{"formula": "unsupported 4-cation-layer (001) slab cleaved from ferroelectric o-Hf0.5Zr0.5O2 (Pca21)", "case": "polar axis c, Hf and Zr in alternate planes, with 2 H2O taken up on each face per 26 Å² cell, faces named by its polarization as cut", "xc": "r2SCAN+rVV10", "remark": "not checked against measurements; the film left that phase as it relaxed, and what it became depends on the search", "effective coordination number in cation layer 1, counted from the positively polarized surface": 6.7, "effective coordination number in cation layer 2, counted from the positively polarized surface": 6.7, "effective coordination number in cation layer 3, counted from the positively polarized surface": 6.7, "effective coordination number in cation layer 4, counted from the positively polarized surface": 6.7}
{"formula": "isolated TiO2(112) slab of 6 cation layers cleaved from bulk anatase (I41/amd)", "case": "with 1 NH3 taken up on each face per 29 Å² cell", "xc": "r2SCAN+rVV10", "remark": "not checked against measurements", "effective coordination number (ECoN) of cation layer 1, counted from the surface (average of the two surfaces)": 4.8, "effective coordination number (ECoN) of cation layer 2, counted from the surface (average of the two surfaces)": 5.9, "effective coordination number (ECoN) of cation layer 3, counted from the surface (average of the two surfaces)": 5.9}
{"formula": "a free-standing (-101) film of 8 cation layers cut from monoclinic (P21/c) ZrO2", "case": "with 1 H2O taken up on each face per 35 Å² cell", "xc": "r2SCAN+rVV10", "remark": "not checked against measurements", "effective coordination number (ECoN) of cation layer 1, counted from the surface (average of the two surfaces)": 5.7, "effective coordination number (ECoN) of cation layer 2, counted from the surface (average of the two surfaces)": 6.7, "effective coordination number (ECoN) of cation layer 3, counted from the surface (average of the two surfaces)": 6.7, "effective coordination number (ECoN) of cation layer 4, counted from the surface (average of the two surfaces)": 6.7}
{"formula": "free-standing (100) slab of monoclinic (P21/c) HfO2 with 6 cation layers", "case": "with 1 × (O replaced by 2 Cl) on each face per 27 Å² cell", "xc": "r2SCAN+rVV10", "remark": "not checked against measurements", "effective coordination number (ECoN) of cation layer 1, counted from the surface (average of the two surfaces)": 5.5, "effective coordination number (ECoN) of cation layer 2, counted from the surface (average of the two surfaces)": 6.5, "effective coordination number (ECoN) of cation layer 3, counted from the surface (average of the two surfaces)": 6.8}
{"formula": "a free-standing (0001) film of 4 cation layers cut from wurtzite (P63mc) ZnO", "case": "2×2 cell, with 2 × (F⁻ added on the positive face and H⁺ added on the negative face) per 36 Å² cell", "xc": "r2SCAN+rVV10", "remark": "not checked against measurements", "effective coordination number in cation layer 1, counted from the positively polarized surface": 4.3, "effective coordination number in cation layer 2, counted from the positively polarized surface": 4.0, "effective coordination number in cation layer 3, counted from the positively polarized surface": 4.0, "effective coordination number in cation layer 4, counted from the positively polarized surface": 3.8}
{"formula": "free-standing rutile (P42/mnm) GeO2(110) slab with 2 cation layers", "case": "bare", "xc": "r2SCAN+rVV10", "remark": "not checked against measurements", "effective coordination number (ECoN) of cation layer 1, counted from the surface (average of the two surfaces)": 5.2}